- TiNb<sub>3</sub>Mo<sub>4</sub> (space group Pmmm, #47), vanadium-for-Nb substitution (site 1 of 2), site fraction 1/12: PBEsol density of states within about 0.4 eV of the Fermi energy 0.934 states/eV per atom